According to r2SCAN with spin–orbit coupling, MgHf₃Fe₈ (R3m) has a MAE per unit volume of 0.18 MJ/m³, a magnetic anisotropy energy (MAE) of 0.023 meV per magnetic atom, an anisotropy field Ba of 0.44 T, a magnetic hardness parameter of 0.46 and a theoretical (BH)_max of 200 kJ/m³. At the r2SCAN+rVV10 level, MgInGaSe₄ (I4̄) shows a root-mean-square displacement of magnesium along the c axis at 298 K of 0.132 angstrom, an rms vibrational amplitude of magnesium in a direction perpendicular to c at 298 K of 0.120 angstrom, a root-mean-square displacement of indium along the c axis at 298 K of 0.119 angstrom, an rms vibrational amplitude of indium in a direction perpendicular to c at 298 K of 0.114 angstrom, a root-mean-square displacement of gallium along the c axis at 298 K of 0.105 angstrom and an rms vibrational amplitude of gallium in a direction perpendicular to c at 298 K of 0.122 angstrom.